First-principles data

Formula; Symmetry; Case; Method; Remark; Result
the Σ3 (33-1)/(1 1 13)[1-10] asymmetric tilt grain boundary in diamond-cubic Si; -; -; r²SCAN; -; shortest Si-Si distance 2.31 Å
Mo1 Si2; I4/mmm, #139; C11b, compression ∥ [100], all other σij = 0; r²SCAN; past the first instability in r2SCAN; "shortest Si-Si distance (among the unstrained crystal's neighbours, at the highest stress) 2.57 Å; longest Si-Si distance (among the unstrained crystal's neighbours, at the highest stress) 2.69 Å; shortest Mo-Si distance (among the unstrained crystal's neighbours, at the highest stress) 2.56 Å; longest Mo-Si distance (among the unstrained crystal's neighbours, at the highest stress) 2.71 Å"
(021) twinning boundary of C54 TiSi2; -; a-axis shortest, c-axis longest; r²SCAN; -; "shortest Si-Si distance 2.33 Å; shortest Si-Ti distance 2.42 Å; shortest Ti-Ti distance 3.03 Å"
Si2 W1; I4/mmm, #139; C11b, [100](001) shear, all other σij = 0; r²SCAN; past the first instability in r2SCAN; "shortest Si-Si distance (among the unstrained crystal's neighbours, at the highest stress) 2.44 Å; longest Si-Si distance (among the unstrained crystal's neighbours, at the highest stress) 2.98 Å; shortest W-Si distance (among the unstrained crystal's neighbours, at the highest stress) 2.49 Å; longest W-Si distance (among the unstrained crystal's neighbours, at the highest stress) 2.80 Å"